Computed values

formula; case; method; remark; thermochemical threshold energy at 0 K [eV]
electron attachment to an isolated C3F3 molecule with dissociation into neutral CF2C and the CF⁻ anion; parent molecule: trifluoropropargyl radical; r2SCAN-D4//ωB97X-D3(BJ); not checked against measurements; 5.16
gas-phase dissociative electron attachment e⁻ + In(CH2tBu)Cl2 → InCl2⁻ + CH2tBu; -; ωB97M-V//ωB97X-D3(BJ); not checked against measurements; -0.61